{"compound": "PbSn₃Te₄", "space_group": "Cmmm, orthorhombic", "system": "Cl(Te) (next to 2 Pb and 4 Sn), 1/16 substitution", "method": "MACE-MPA-0 (machine-learned potential)", "substitution energy [eV]": -0.77}
{"compound": "(100)-oriented AlInZr₂ surface", "space_group": "I4̄m2, tetragonal", "system": "8.3 Å thick layer", "method": "HSE12s", "density of states within about 0.2 eV of the Fermi level [states/eV per atom]": 0.661}
{"compound": "(110)-oriented Ba₂MnO₆Po surface", "space_group": "Fm3̄m, cubic", "system": "11.6 Å thick layer", "method": "r²SCAN+rVV10", "remark": "not the ground state", "ionization potential [eV]": 4.46}
{"compound": "AsGa₆N₅", "space_group": "Cm, monoclinic", "system": "V(Ga) (q = 0) (site 5 of 6), 24-atom supercell, elemental reference states", "method": "r²SCAN+SOC", "remark": "doubtful: it includes the strain energy of another functional's geometry", "formation energy [eV]": 2.81}
{"compound": "(100)-oriented FLaO₃Se surface", "space_group": "P1̄, triclinic", "system": "9.2 Å thick layer", "method": "r²SCAN+D3(BJ)-ATM", "ionization potential [eV]": 7.20}
{"compound": "alpha2-AlTi₃", "system": "Au(Al), 1/6 substitution", "method": "r2SCAN", "lattice constant a [Å]": 5.736, "lattice constant c [Å]": 4.662, "mean distance from the doped site to its 12 nearest neighbours [Å]": 2.880, "change in volume per atom [%]": 0.219}
{"compound": "(110)-oriented AuPt₅ surface", "space_group": "P4/mmm, tetragonal", "system": "3.9 Å thick layer", "method": "HSE06", "calculated band gap [eV]": 0.00}
{"compound": "(010)-oriented AsBi₃Te₃ surface", "space_group": "P2₁/m, monoclinic", "system": "6.5 Å thick layer", "method": "PBEsol", "surface energy [J/m²]": 0.41}